Calculated properties

According to harmonic transition-state theory on optB88-vdW//rev-vdW-DF2, the reaction AlCpCl* → AlCl* + (Cp)* on Al/Co-terminated CoAl(110) (remark: the same calculation in rev-vdW-DF2 missed its lab check on barriers; an adsorbate's ring lies on the surface, and has nearly left its metal) has a log10 k$_{fwd}$ (s⁻¹) at 200 °C of 9.4, a log10 k$_{fwd}$ (s⁻¹) at 300 °C of 10.1 and a log10 k$_{fwd}$ (s⁻¹) at 400 °C of 10.6. At the LDA on PBEsol geometries level, randomly distributed B interstitials in copper dialuminide (space group I4/mcm) (defect-to-lattice-site ratio 6.2:100) (remark: the interstitials may not be on their most stable site) shows an electronic density of states at the Fermi energy, N(E$_{F}$) of 0.29 states/(eV atom). At the RPBE//rev-vdW-DF2 level, the elementary step MoO$_{2}$(CH$_{3}$)I* + H* → MoO$_{2}$I* + CH$_{4}$* on Mo(111) shows an E$_{a}$ relative to separately adsorbed reactants of 0.73 eV. At the DD-PBE0 on HSE06 geometries level, Hf-site Zr neighboring Hf-site La in monoclinic hafnium oxide (charge +1, spin 1, about C1 symmetry, nucleus: Hf with 7 O at 2.02 to 2.45 Å, 5.06 Å from the atom with the most spin) shows a Voronoi spin population of the atom of -0.013 electrons. At the r²SCAN + T-matrix and Boltzmann transport level, the Sb vacancy in cubic gallium antimonide (charge state +3, free-carrier scattering neglected, defect concentration 1 × 10²⁰ cm⁻³, T = 300 K, RTA) (remark: this method missed its lab check on dopants that give free carriers; the defect's scattering is probably a little low; a lower structure may have been missed; this charge state may not be the stable one) shows a vibrational frequency below which modes carry 50% of the phonon heat flux of 0.87 THz and a phonon mean-free-path threshold below which 50% of heat conduction occurs of 170 nm. At the r2SCAN level, interstitial B in low quartz (silica) (μ$_{tot}$(q = -1) = 0 μB, μ$_{tot}$(q = -2) = 1 μB, q = -2 in a metastable atomic configuration) (remark: from an extrapolated curve; such barriers missed their lab check, and real ones can be far lower) shows an electron capture barrier from Marcus theory (initial charge state -1) of 0.30 eV. At the r²SCAN on r²SCAN+rVV10 geometries level, a C atom (in C7H11HfN; bonded to H, 2 C and Hf; one of 5 alike) of the adsorbed product of the step O-H* + O-Hf(C5H5)(NMe2)2* → (O)2Hf(C5H5)(NMe2)* + HNMe2 (earlier: HfCp(NMe2)3 binds at O-H and loses NMe2 as HNMe2) on hydroxylated monoclinic ZrO2(001), with 7.5 bridging OH per nm² (coverage 0.93 per nm²) (remark: the product may have lower forms) shows a ground-state q$_{Bader}$(C) of -0.16 e, a C Bader charge (core-hole state, incl. hole charge) of -1.25 e, an increase in the adsorbate's Bader electron population with the core hole (an overestimate of the charge transfer) of 0.21 and a spread of the C 1s initial-state shifts across like atoms (highest minus lowest) of 0.12 eV. At the ωB97X-D3(BJ) level, the gas-phase ligand exchange Hf(N(CH3)2)3Cp + AlH3 → HfH(N(CH3)2)3 + AlH2Cp shows a r(Hf–H) for the bond formed in the first product of 1.90 Å, a Mayer bond order of the first product's new hafnium–hydrogen bond of 0.98, a q$_{Hirshfeld}$(Hf) in product 1 of 0.61 e, a r(Al–C) for the bond formed in the second product of 2.23 Å, a Mayer bond order of the second product's new aluminum–carbon bond of 1.88 and a Hirshfeld (stockholder) charge on the second product's Al atom of 0.40 e. At the RPBE on r²SCAN geometries level, vacancy-mediated Sn diffusion in tungsten carbide (space group P-6m2) (substitutional on the W site, paired with a W vacancy, chemical potentials limited by the elemental phases or spontaneous vacancy formation, competing compounds neglected) (remark: the same calculation in r2SCAN missed its lab check; diffusion in real samples may be far faster) shows a W-rich activation energy for diffusion via equilibrium vacancies of 9.24 eV and a C-rich activation energy for diffusion via equilibrium vacancies of 8.83 eV. According to HSE06 ΔSCF on r²SCAN geometries, a P vacancy defect neighboring In-site Mg in ZB indium phosphide (charge +2, atom: P with 1 Mg at 2.44 Å and 3 In at 2.53 to 2.57 Å, 2.4 Å from the defect) (remark: such values missed their lab check, which had only other elements; one k-point can split like atoms by about 0.3 eV) has a change in phosphorus 2p binding energy from its perfect-crystal value of 0.11 eV. According to HSE06, a Ga vacancy defect neighboring Ga-site Ca in β-gallium oxide (4-fold O-coordinated Ga site (mean distance 1.84 Å) and 6-fold O-coordinated Ga site (mean distance 2.00 Å), total magnetic moment 1 μB for q = -1 and 0 μB for q = -2) (remark: one charge is never the lowest (negative U); the carrier changes its orbital on the way; such barriers missed their lab check, and real ones can be far lower) has a classical barrier for electron capture at charge state -1 (configuration-coordinate diagram) of 0.00 eV and an electron capture barrier from Marcus theory (initial charge state -1) of 0.00 eV. At the HSE06 on r²SCAN geometries level, a Ga atom (bonded to 4 O; 3.77 Å from the defect) at an O vacancy (charge +2; the missing O was bonded to 2 In, 1 Ga and 1 Zn; nearest metals In at 2.0 Å, Zn at 2.0 Å, In at 2.4 Å, Ga at 2.6 Å and Ga at 3.6 Å) in amorphous In-Ga-Zn oxide (In:Ga:Zn = 2:3:1) (remark: such values missed their lab check; a learned potential made the glass) shows a nuclear quadrupole coupling constant C_Q of ⁷¹Ga of -11.2 MHz. According to HSE06 on r²SCAN geometries, a Zn atom (bonded to 4 O and 1 H; to 4 O without the defect; 2.20 Å from the defect) at an O vacancy holding two H (charge 0; as two H on metals; the missing O was bonded to 2 Ga and 1 Zn; nearest metals Ga at 1.7 Å, Zn at 2.6 Å, Ga at 2.6 Å, Ga at 3.1 Å and Ga at 3.1 Å) in non-crystalline In–Ga–Zn oxide with [In]:[Ga]:[Zn] = 1:2:1 (remark: such values missed their lab check; a learned potential made the glass; includes a lasting rearrangement of the glass; the sign means little, as η is near 1) has a ⁶⁷Zn quadrupole coupling C_Q (eQV_zz/h) of -35.1 MHz. At the r²SCAN+rVV10//rev-vdW-DF2 level, AlCp adsorbed on Al-terminated Ni2Al3(10-11) (remark: the same calculation in rev-vdW-DF2 missed its lab check on binding energies) shows a harmonic ΔG$_{ads}$ at 200 °C, 10 Pa of -0.75 eV, a harmonic ΔG$_{ads}$ at 300 °C, 10 Pa of -0.51 eV and a harmonic ΔG$_{ads}$ at 400 °C, 10 Pa of -0.28 eV. According to r2SCAN, interstitial oxygen near the interface between SiO$_{2}$ and Si(111) (0.6 Å from interface 1 into the Si, 2×Si bonds at Q = 0, 2×Si bonds at Q = -2, E$_{F}$ at Si valence-band top, chemical potential from the isolated O$_{2}$ molecule) (remark: one site in one model; not checked against measurements) has a defect formation energy E$_{f}$ for q = 0 of -3.92 eV. According to LDA, rutile TiO2 with 1 Zn for Ti and 1 interstitial Zn in 16 formula units (lowest arrangement found, stress-free, space group Cm, the ideal rutile cell's axes a ≤ b, single domain at 0 K and fixed strain) (remark: the same calculation in r2SCAN+rVV10 missed its lab check; the rutile cell can't hold a distortion that may lower it; undoped rutile TiO2 comes out much too soft) has a min. principal dielectric constant (static) of 85.5, a median eigenvalue of the static permittivity tensor ε$_{s}$ of 112 and a maximum principal static relative permittivity of 151. According to HSE06 on r²SCAN geometries, a Ga atom (bonded to 5 O at 1.85 to 2.30 Å) in amorphous In-Ga oxide (In:Ga = 1:5) (defect-free, quenched sample 6) (remark: such values missed their lab check; a learned potential made the glass; the sign means little, as η is near 1) has a nuclear quadrupole coupling constant C_Q of ⁷¹Ga of -10.3 MHz. According to PBEsol on HSE06 geometries, N-site O neighboring Al-site Li in w-aluminum nitride (charge 0, spin 1/2, about Cs symmetry, nucleus: N with 3 Al at 1.82 to 1.85 Å and 1 Li at 1.92 Å, 3.31 Å from the atom with the most spin, mean of 2 alike) (remark: the sign means little, as η is near 1) has a ¹⁴N nuclear quadrupole coupling constant of -0.46 MHz. According to RPBE//rev-vdW-DF2, the reaction H2O* + I* → HI* + OH* on Al/Cu-terminated η2-CuAl(001) (axes b < c < a) (remark: a lower minimum lies just before the saddle) has an E$_{a}$ relative to separately adsorbed reactants of 0.97 eV. At the rev-vdW-DF2 on r²SCAN+rVV10 geometries level, one H2O molecule in a-Hf$_{2}$Si$_{2}$O$_{5}$N$_{2}$ (at one cell's bottleneck, in a ring of 3 Hf, 2 Si, 1 N and 4 O atoms, centred 1.84 Å from the nearest atom of the undisturbed glass, closest contact H to O 1.45 Å) (remark: not checked against measurements; a learned potential made the glass; for the intact gas, which may also react with the glass) shows a permeation activation energy E$_{P}$ (maximum along the most favorable pathway through the glass, measured from the free gas) of 1.53 eV and an activation energy for diffusion, from the most stable site to the top of the easiest path through the glass of 2.62 eV. At the r2SCAN level, a Ga atom (neighbours O at 1.88, 1.90, 1.98 and 2.01 Å; H at 1.65 Å; nearest metal Ga at 2.95 Å; 1.65 Å from the defect) at an O vacancy holding two H (charge +2; as one H on metal and a hydroxyl; the missing O was bonded to 2 Ga and 1 Zn; nearest metals Zn at 1.7 Å, Ga at 1.8 Å, Ga at 3.1 Å, Ga at 3.3 Å and Ga at 3.3 Å) in amorphous ternary oxide containing gallium and zinc in a mole ratio of 2 to 1 (remark: not checked against measurements; a learned potential made the glass; includes a lasting rearrangement of the glass; without the cell's charged background, about 0.2 eV higher per unit of positive charge; with the core hole its sign may differ) shows a Ga 1s binding energy shift in the initial-state approximation, relative to the Ga mean in the pristine film of 0.16 eV and a Ga 1s binding energy shift in the initial-state approximation, relative to the same atom without the defect of 0.32 eV. At the r²SCAN-D4//ωB97X-D3(BJ) level, gaseous SeCl(NiPr2) (name: chloro(diisopropylamido)selenium) (remark: not checked against measurements; the ion is at best metastable) shows an adiabatic ionisation energy of 7.61 eV. At the HSE06 on r²SCAN geometries level, an O atom (bonded to 1 In and 3 Zn; 3.40 Å from the defect) at interstitial H (charge -1; as H on metal; nearest metals Zn at 1.7 Å, Ga at 1.8 Å, In at 2.6 Å, Ga at 3.0 Å and Zn at 3.0 Å) in amorphous In-Ga-Zn oxide (In:Ga:Zn = 2:1:3) (remark: such values missed their lab check; a learned potential made the glass; usually not the lowest form at this charge) shows a nuclear quadrupole coupling constant C_Q of ¹⁷O of 2.19 MHz. At the r²SCAN-D4//ωB97X-D3(BJ) level, the initial complex formed between GaF$_{3}$ and HBr in the gas phase before protolytic cleavage to GaBrF$_{2}$ and HF (singlet state) (remark: not checked against measurements) shows an enthalpy at 298 K with respect to the infinitely separated reactants of -50.7 kJ/mol.